Calculated properties

CoNi4Cu5 (P-6m2) (+3% biaxial strain in the (0001) plane) was studied in PBEsol, where its mean atomic volume equals 11.3 Å^3/atom.